Crystal  Case  Theory  Remark  Barrier height ΔE‡ above the adsorbed pre-reaction complex [eV]  Transition-state energy relative to the separated reactants [eV]  Reverse activation energy [eV]
α-cristobalite SiO2(101) with 4.9 single silanols per nm²  etch step (*CH2)2(*O)SiF + H2O(g) → (*CH2)2SiF(OH) + *OH (H2O breaking the Si-O back bond; CH2 in place of two of the site's O neighbours), 1.63 nm² cell  rev-vdW-DF2//r2SCAN+rVV10  r2SCAN+rVV10 missed its lab check on barriers  1.76  1.11  0.79